Formula  Symmetry  Case  Functional  Remark  Result
monoclinic ZrO₂  P2₁/c, No. 14  Zr-site Mg neighboring an O vacancy, charge -2, on the O site with 4 Zr at 2.15 to 2.27 Å, atom: O with 2 Zr at 2.00 to 2.09 Å and 1 Mg at 2.02 Å, 2.0 Å from the defect  HSE06 ΔSCF on r²SCAN geometries  such values missed their lab check  core-level O 1s binding-energy shift (relative to the same site in the perfect crystal) -0.81 eV; core-level O 1s binding-energy shift (relative to the mean over O's sites in the perfect crystal) -1.06 eV
zinc blende GaAs  -  Ga-site Mg neighboring a Li interstitial, most stable configuration of each charge state  DD-r²SCAN  -  lowest principal value of the elastic dipole (positive if it expands the crystal) (charge 0) 5.9 eV; middle principal value of the elastic dipole (positive if it expands the crystal) (charge 0) 7.3 eV; highest principal value of the elastic dipole (positive if it expands the crystal) (charge 0) 7.3 eV
gaseous CoF2  -  name: cobalt difluoride  binary-encounter-Bethe (BEB) theory on G0W0 levels//ωB97X-D3(BJ)  not checked against measurements  total electron-impact ionization cross section at 12 eV 0.00505 Å²; total electron-impact ionization cross section at 15 eV 0.198 Å²; total electron-impact ionization cross section at 20 eV 1.24 Å²; total electron-impact ionization cross section at 30 eV 2.92 Å²; total electron-impact ionization cross section at 50 eV 4.69 Å²; total electron-impact ionization cross section at 70 eV 5.46 Å²
non-crystalline In-Ga oxide of metal composition In:Ga = 1:2  -  Ga atom (with a share of the trapped electrons; neighbours O at 1.87, 1.97 and 1.99 Å; nearest metal Ga at 2.67 Å; 1.71 Å from the defect) at an O vacancy (charge 0; the missing O was bonded to 3 Ga; nearest metals Ga at 1.6 Å, Ga at 1.7 Å, Ga at 2.3 Å, Ga at 2.9 Å and Ga at 3.1 Å)  LAK ΔSCF on r²SCAN geometries  not checked against measurements; a learned potential made the glass  core-level Ga 2p binding-energy shift (relative to its element's mean in the defect-free film) -0.26 eV
wurtzite ZnO  -  Zn-site Pd, charge -1, spin 1/2, about Cs symmetry, nucleus: O with 4 Zn at 1.96 to 1.99 Å, 3.25 Å from the atom with the most spin  r²SCAN on HSE06 geometries  -  quadrupole coupling eQVzz/h of ¹⁷O 0.35 MHz; net spin on the atom (in its Voronoi cell) 0.007 electrons
non-crystalline In-Zn oxide of metal composition In:Zn = 2:1  -  O atom (neighbours In at 2.04 Å (which has 5 O), In at 2.12 Å (6 O), In at 2.30 Å (6 O), In at 2.42 Å (6 O)), defect-free, melt-quenched sample 2, broadened by 1 eV, energy scale aligned to the experimental peak of ZnO  r²SCAN with a full core hole  such values missed their lab check; a learned potential made the glass  onset of the O K-edge absorption (where the cross-section reaches 0.25 Mb) 531.45 eV; centroid of the O K-edge absorption (over 528 to 548 eV) 538.29 eV; peak energy of the O K-edge absorption (1st of 3 peaks) 533.1 eV; peak energy of the O K-edge absorption (2nd of 3 peaks) 536.8 eV; peak energy of the O K-edge absorption (3rd of 3 peaks) 539.0 eV
amorphous Al₂O₃ with a surface OH density of 7.2 nm⁻²  -  C atom (in a molecule with no bond to the surface; bonded to 3 H and C; one of 2 alike) of intact adsorbed tricarbonyl(2,3-dimethylbutadiene)ruthenium, surface coverage 0.90 nm⁻²  PBEsol ΔSCF on r²SCAN+rVV10 geometries  its lab check passed, but had no case like this; one small patch, and a learned potential made the glass; the surface is metastable, as it has a lower form  core-level C 1s binding energy (from the vacuum level of the adsorbate-free surface, calibrated to one measured line) 290.27 eV
HfZrO4  Pc  Si on Hf's site next to interstitial O, polar orthorhombic phase, Hf and Zr in alternate (001) planes, charge -1, spin 1/2, about C1 symmetry, nucleus: Zr with 8 O at 2.10 to 2.39 Å, 2.14 Å from the atom with the most spin  hybrid DFT (HSE06)  this charge is never the stable one; the sign means little, as η is near 1  quadrupole coupling eQVzz/h of ⁹¹Zr 37.2 MHz; field-gradient asymmetry η 0.98
inward migration of atomic sulfur at the (0001) surface of titanium  -  1.9 S/nm², most stable surface site → most stable subsurface site within the top 2.15 Å  r²SCAN+rVV10 on rescaled rev-vdW-DF2 geometries  not checked against measurements; magnetic, but relaxed without spin; a whole plane shifted sideways, so it may depend on the slab's size  overall barrier (without zero-point energy) 1.63 eV
a-SiO₂ with 2.1 OSiMe3/nm² and 2.1 OH/nm²  -  etch step (*O)3Si(OSi(CH3)3) + HCl(g) → (*O)3SiCl + Si(CH3)3(OH)(g) (HCl replacing OSi(CH3)3), Si site with initial Si-O bond lengths of 1.59, 1.61, 1.65 and 1.65 Å, cleavage of the 1.59 Å bond, 1.45 nm² surface cell  rev-vdW-DF2//r²SCAN+rVV10  r2SCAN+rVV10 missed its lab check on barriers; a higher saddle may lie on the way; one patch of a glass that a learned potential made; one site of one small amorphous model; the saddle covers only a later part of the step  activation barrier (from the adsorbed state) 1.33 eV; transition-state energy (relative to the separated reactants) 0.95 eV
wurtzite AlN  P6₃mc, No. 186  Al-site Ti neighboring Al-site Zn, charge 0, atom: N with 1 Ti at 1.87 Å, 2 Al at 1.88 Å and 1 Zn at 2.07 Å, 1.9 Å from the defect  DFT (r2SCAN)  -  Bader charge of N (ground state) -1.95 e; change in the Bader charge of N (from the perfect crystal) 0.46 e
zircon-type HfSiO₄  -  Si on the Hf site neighboring Hf-site Ti, charge +1, spin 1/2, about C1 symmetry, nucleus: Ti with 7 O at 1.88 to 2.17 Å, part of the defect, 5.41 Å from the atom with the most spin  DD-PBE0 on HSE06 geometries  not checked against measurements  quadrupole coupling eQVzz/h of ⁴⁷Ti 21.4 MHz